Calculated properties

At the harmonic transition-state theory on optB88-vdW//rev-vdW-DF2 level, the step NH3* + Cl* → NH2* + HCl* on RuAl(100) with Al termination (remark: the same calculation in rev-vdW-DF2 missed its lab check on barriers) shows a base-10 logarithm of the per-site reverse rate constant in s⁻¹ at 300 °C and unit coverages of 10.9.
According to r2SCAN meta-GGA, a periodically ordered alloy containing 1 Zn_Al per 8 Al lattice sites in AlN (P63mc) (wurtzite structure, neutral Al7ZnN8 cell of symmetry P3m1, in tension along [0001], other stresses relaxed) has a bond distance r_Al–N (bond with the largest elongation, ε_tensile = 0%) of 1.912 angstrom, a bond distance r_Al–N (bond with the largest elongation, ε_tensile = 1%) of 1.922 angstrom, a bond distance r_Al–N (bond with the largest elongation, ε_tensile = 2.5%) of 1.940 angstrom, a bond distance r_Al–N (bond with the largest elongation, ε_tensile = 5%) of 1.977 angstrom, a bond distance r_Al–N (bond with the largest elongation, ε_tensile = 7.5%) of 2.023 angstrom and a bond distance r_Al–N (bond with the largest elongation, ε_tensile = 10%) of 2.082 angstrom.
At the r²SCAN with HSE06 band edges level, interstitial C (C_i) in α-O2Te (P41212) (with the pure elements as reservoirs) (remark: a lower state may be missing; not checked against measurements) shows an E_form (E_F at midgap) of 2.11 eV and a most stable charge state with the Fermi level at midgap of 2 e.
According to LAK on r²SCAN geometries, a Zn atom (bonded to 4 O; to 5 O without the defect; 2.62 Å from the defect) at interstitial H (charge +1; as a hydroxyl; nearest metals Zn at 2.5 Å, In at 2.6 Å, Zn at 2.6 Å, Ga at 2.7 Å and Zn at 2.9 Å) in low-density amorphous InGaZnO4 (5.53 g/cm³) (remark: such values missed their lab check; a learned potential made the glass; the structure isn't a minimum in HSE06; includes a lasting rearrangement of the glass) has an electric quadrupole interaction constant C_Q(⁶⁷Zn) of 19.0 MHz.
At the r²SCAN+rVV10 level, the band of the symmetric C-H stretch of CH3 bonded to N (2 modes per cell) at the reacting site after the step O-H* + O-Hf(C5H5)(NMe2)2* → (O)2Hf(C5H5)(NMe2)* + HNMe2 (earlier: HfCp(NMe2)3 binds at O-H and loses NMe2 as HNMe2) on a-SiO2 (4.1 OH/nm²) (1.5 nm² cell) (remark: not checked against measurements; one small patch, and a learned potential made the glass; the product may have lower forms) shows an absolute IR intensity A per cell (E-field perpendicular to the surface) of 110 km/mol.
According to DFT-LDA, wurtzite-structure GaN with 8.33% of its cation sites occupied by B ((0001) film at -1% biaxial strain, one quasi-random Ga44B4N48 cell, lowest unconstrained path found for polarization reversal in 48 formula units) (remark: not checked against measurements) has a ΔE_sw (switching barrier) of 125.6 meV per formula unit.
At the LAK on r²SCAN geometries level, a Ga atom (bonded to 4 O at 1.81 to 1.91 Å) (the higher in coupling of 2 such) in amorphous mixed oxide of indium, gallium and zinc in the atomic proportions 1:3:2 (defect-free, quenched sample 5) (remark: such values missed their lab check; a learned potential made the glass; the sign means little, as η is near 1) shows a nuclear quadrupole coupling constant C_Q of ⁷¹Ga of 12.9 MHz.
At the LAK on r²SCAN geometries level, an In atom (bonded to 6 O and 1 H; to 6 O without the defect; 2.23 Å from the defect) at interstitial H (charge -1; as H on metal; nearest metals Zn at 1.9 Å, In at 2.0 Å, In at 2.2 Å, Zn at 3.2 Å and Ga at 3.3 Å) in amorphous In-Ga-Zn oxide (In:Ga:Zn = 5:1:6) (remark: such values missed their lab check, which had only other elements; a learned potential made the glass; usually not the lowest form at this charge) shows a ¹¹⁵In quadrupolar coupling constant C_Q of -301 MHz.
According to HSE06 hybrid DFT, a Si DB with three C nearest neighbours near the interface of SiO2/4H-SiC, polar faces (0.8 Å into the 4H-SiC from interface 1, the Si face, (0001), of 4H-SiC against SiO2) (remark: one site in one model) has a total spin magnetic moment (q = -1) of 0.00 μB, a shortest bond length of the Si atom, to C, charge state -1 of 1.978 angstrom and an intrinsic atomic orbital charge, Si atom, q = -1 of 0.27 e.
At the optB88-vdW//rev-vdW-DF2 level, SiH2F2 on Si-terminated RhSi(011) (MnP prototype, axes b < a < c) (remark: the same calculation in rev-vdW-DF2 missed its lab check; some starts fell apart, so it may be short-lived) shows a surface binding energy of the adsorbate, E_b (negative if bound) of -0.50 eV and a formation energy E_f with respect to gaseous HF, SiH4 and H2 of -3.09 eV.
According to HSE06-D3(BJ)//r²SCAN+rVV10, the reaction Ni(NH3)* + NH3(g) → Ni(NH3)2* at the added Ni atom (originally bonded to 4 Cl) on NiCl2(10-14) with a single NiCl2 unit added (1.44 nm² cell) (remark: not checked against measurements) has a reaction energy of the ligand's uptake of -1.20 eV.
At the LAK ΔSCF on r²SCAN geometries level, an O atom (of a hydroxyl; neighbours Zn at 2.00 Å (which has 4 O), Zn at 2.12 Å (5 O), Zn at 2.19 Å (5 O); H at 0.990 Å; 0.99 Å from the defect) at interstitial H (charge +1; as a hydroxyl; nearest metals Zn at 2.4 Å, Zn at 2.5 Å, Zn at 2.6 Å, Zn at 2.8 Å and Zn at 2.9 Å) in amorphous In-Ga-Zn oxide (In:Ga:Zn = 1:3:6) (remark: a learned potential made the glass; includes a lasting rearrangement of the glass; without the cell's charged background, about 0.2 eV higher per unit of positive charge) shows an O 1s binding energy relative to the average for oxygen in the defect-free film of 1.38 eV.
At the transition-state theory on optB88-vdW//r²SCAN+rVV10 level, the reaction HfCl4 → HfCl3* + Cl* at a full inhibitor layer of methanesulfonic acid (bound by MeSO3H → CH3SO3* + ½ H2; 6.1 per nm²), less one molecule per cell, on W(110) (clean surface) (1.48 nm² cell, gas at 10 Pa) (remark: not checked against measurements; from a constrained structure, not a true saddle; the inhibitors move aside, over an unknown barrier; the product can fall back, so it assumes a further step that takes 1 s; the top may be a constrained point on the way into the layer; with estimated vibrations) shows a log10 of the net rate per site in s⁻¹ at 150 °C, for this reaction in the absence of competing ones of 0.6, a log10 of the net rate per site in s⁻¹ at 250 °C, for this reaction in the absence of competing ones of -1.7 and a log10 of the net rate per site in s⁻¹ at 350 °C, for this reaction in the absence of competing ones of -3.6.
At the PBEsol ΔSCF on r²SCAN+rVV10 geometries level, an F atom (bonded to W, and to Al of the surface; F-W 2.18 Å, F-surface Al 1.80 Å; one of 2 alike) of intact adsorbed WF6 on clean NiAl(110) (coverage 1.08 per nm²) (remark: its lab check passed, but had no case like this; partly dissociated, with a bond stretched by over 18%; may be in another magnetic state; at best metastable, as a reacted form is lower) shows a F 1s binding energy (referenced to the Fermi level, calibrated to one measured line) of 684.96 eV.
At the DFT (PBEsol) level, orthorhombic (oIII, Pca2_1) ZrO2 with 1.56% of its oxygen sites left vacant without charge compensation (stress-free, Zr32O63 cell) (remark: not checked against measurements) shows a lattice parameter a of 5.255 angstrom, a b-axis lattice parameter of 5.051 angstrom and a cell parameter c of 5.062 angstrom.
According to DFT-LDA, Y-doped anatase TiO2 with 2 Y substituting for Ti and 1 oxygen vacancy per 12 formula units (lowest arrangement found, stress-free, space group P1, the ideal anatase cell's axes a ≤ b, single domain at 0 K and fixed strain) (remark: the same calculation in r2SCAN+rVV10 missed its lab check; the cell is polar, so this may be a frozen ferroelectric's response) has a mean static dielectric constant ε_0 of 34.0, an ε_a(0) of 45.2, a total (electronic + ionic) dielectric constant along b of 35.5 and a total (ionic + electronic) dielectric constant in the c direction of 21.4.
At the r2SCAN meta-GGA level, the fcc Cu(111) / 7 atomic planes of N-terminated WC-type TaN(0001) / fcc Cu(111) junction (listed from the bottom up, matched at 4:3:4 surface cells, strained by up to 0.4%, each crystal's close-packed rows turned from the last one's by 30° then 30°, the two leads twinned) (remark: an idealized interface) shows an interface spacing between the bottom Cu and TaN of 1.65 angstrom, a shortest interfacial Cu-N distance, bottom Cu to TaN of 1.88 angstrom and a shortest interfacial Cu-Ta distance, bottom Cu to TaN of 2.91 angstrom.
At the r²SCAN-D4//ωB97X-D3(BJ) level, gaseous AsH2(OtBu) (name: (tert-butoxy)arsine) (remark: not checked against measurements) shows a vertical IE of 9.28 eV.
According to r²SCAN+rVV10//rev-vdW-DF2, adsorbed SiI on Cu(111) (remark: the same calculation in rev-vdW-DF2 missed its lab check) has a formation energy E_f with respect to gaseous SiH4, HI and H2 of -1.25 eV.
According to r2SCAN meta-GGA, an O atom (bonded to 3 In; 3.19 Å from the defect) at interstitial H (charge +1; as a hydroxyl; nearest metals In at 2.6 Å, In at 2.6 Å, In at 3.0 Å, In at 3.1 Å and In at 3.2 Å) in amorphous mixed oxide of indium, gallium and zinc in the atomic proportions 10:1:1 (remark: such values missed their lab check; a learned potential made the glass; includes a lasting rearrangement of the glass) has a NQCC C_Q for ¹⁷O of -4.12 MHz and an asymmetry parameter of the nuclear quadrupole interaction of 0.84.
According to r2SCAN meta-GGA, a self-supporting film (orientation (110), thickness 0.45 nm) of tetragonal Si2W (I4/mmm) (2 atomic layers, 300 K, current along [1-1-1]) (remark: not checked against measurements) has a width-normalized ballistic conductance of 4.99 G₀/nm, an area-normalized ballistic conductance of 0.851 ×10¹⁵ S/m², a ballistic conductance per unit area normalised by its bulk value of 5.58 and a relative conductivity σ/σ_bulk (constant-τ approximation, same τ for both) of 3.45.
At the r2SCAN meta-GGA level, a self-supporting film (orientation (110), thickness 3.11 nm) of tetragonal Al2Cu (I4/mcm) (29 atomic layers, both faces Al-terminated and cut 1.35 Å above the next Al layer, 300 K, current along [001], by projection on atomic spheres) shows a ballistic conductance projected onto layer 25 from the top (Al), normalised to the total of 3.0 %, a ballistic conductance projected onto layer 26 from the top (Al), normalised to the total of 1.4 %, a ballistic conductance projected onto layer 27 from the top (Cu), normalised to the total of 7.7 %, a ballistic conductance projected onto layer 28 from the top (Al), normalised to the total of 1.4 % and a ballistic conductance projected onto layer 29 from the top (Al), normalised to the total of 3.3 %.
According to PBE0-D3(BJ)//ωB97X-D3(BJ), the gas-phase dissociative ionization e⁻ + AlCl2(NHtBu) → AlCl(NHtBu) + Cl⁺ + 2 e⁻ (remark: not checked against measurements) has a thermochemical threshold E_th(0 K) of 17.89 eV.
At the r2SCAN meta-GGA level, an Al atom occupying a Ga lattice site adjacent to a Ga self-interstitial (Al_Ga–Ga_i) in monoclinic Ga2O3 (charge +1, at a 4-fold site of Ga, Cs symmetry, local vibrational mode: the only one) (remark: the structure may be metastable in r2SCAN) shows a fractional contribution of the defect's aluminum atom to the kinetic energy of the mode of 0.39, a kinetic energy distribution (KED) fraction for the more strongly contributing of 2 O atoms located 1.72 Å from the defect Al of 0.29 and a KE(O)/KE(mode) for O at 1.72 Å from defect Al (lower ratio of 2 such atoms) of 0.27.
According to RPBE//rev-vdW-DF2, Hf(NH2)Br adsorbed on Hf/N-terminated HfN(100) (remark: the same calculation in rev-vdW-DF2 missed its lab check; the program warned about an electronic state) has a reaction energy to form it from solid hafnium and gaseous HBr, NH3 and H2 of -2.45 eV.
At the rev-vdW-DF2//r²SCAN+rVV10 level, the reaction Zn* + F* + HI(g) → ZnI* + HF(g) at a top Zn atom (originally bonded to 4 F and 1 O) on fluorinated wurtzite ZnO(10-10), with 11.9 F per nm² (1.34 nm² cell) (remark: not checked against measurements; the surface is metastable, as it has a lower form) shows a reaction energy of the ligand's uptake of -0.83 eV.
According to RPBE//rev-vdW-DF2, the reaction Nb(N(CH3)2)2* + H* → Nb(N(CH3)2)* + HN(CH3)2* on Si-terminated NbSi2(10-12) has an E_act vs. separately adsorbed reactants of 1.05 eV.
According to r2SCAN meta-GGA, a regular Al-O bond near the interface of Al2O3 on GaN(0001) (1.6 Å into the amorphous Al2O3 from interface 1, the Ga face, (0001), of GaN against Al2O3, total charge 0, reaction: Al-O + H2O → Al-OH + H-O) (remark: one path at one site in one model; the bonds that change differ from those named; a higher saddle may be missing; more than one step, with one saddle converged; not checked against measurements) has a transition-state energy relative to the isolated neutral site and gas-phase H2O of 1.19 eV.
At the r²SCAN on r²SCAN+rVV10 geometries level, a surface F atom (bonded to Al of the adsorbate; accepting an H bond from N; 0.8 Å above the adsorbate-free surface's top heavy atom) beside reacted AlMe3 (split into C2H6AlF (with F from the slab, with no bond to the surface) and CH3 (on Si)) on β-Si3N4(0001) with 6.0 F and 6.0 NH per nm² (coverage 0.67 per nm²) (remark: other products may be lower) shows an initial-state Bader charge of F (no core hole) of -0.87 e and a final-state Bader charge of F, including the core-hole charge of -0.04 e.
At the transition-state theory on optB88-vdW//r²SCAN+rVV10 level, MoCl5 adsorbed on a full inhibitor layer of 1,3-dimethylimidazol-2-ylidene (bound by IMe → C5H7N2* + ½ H2; 2.6 per nm²) on Mo(110) (clean surface) (1.54 nm² cell) (remark: not checked against measurements; with estimated vibrations) shows an activation energy for molecular desorption from the Arrhenius equation at 400 °C of 2.88 eV, a decadic logarithm of the molecular desorption rate constant in s⁻¹ at 250 °C of -9.8, a decadic logarithm of the molecular desorption rate constant in s⁻¹ at 400 °C of -3.5 and a decadic logarithm of the molecular desorption rate constant in s⁻¹ at 550 °C of 0.4.
At the rev-vdW-DF2 level, Ni(CH3CH(CH3)NC(CH2)NCH(CH3)CH3)(iPr-amd) adsorbed on Si-terminated NiSi2(111) (iPr-amd: N,N'-diisopropylacetamidinate) shows a closest Ni(ads)–Si(surf) contact of 2.21 angstrom, a d_min(Ni_ads-Ni_surf) of 2.44 angstrom, a closest C(ads)–Si(surf) contact of 2.10 angstrom, a closest N(ads)–Si(surf) contact of 1.83 angstrom, a maximum C–C bond distance in the adsorbate of 1.53 angstrom and a longest C-N bond length in the adsorbate of 1.51 angstrom.
According to HSE06 hybrid DFT, a Sb atom occupying an In lattice site (SbIn) in ZB InP has a charge-state transition level (2+/1+) referenced to the VBM of 0.85 eV, a charge-state transition level (2+/1+) under the CBM of 0.57 eV, a charge-state transition level (1+/0) referenced to the VBM of 1.19 eV and a donor ionization energy (1+/0) of 0.22 eV.